AuGa (P63/mmc), (11-20) surface, 3.8 Å film | PBEsol | surface energy: 0.94 J/m2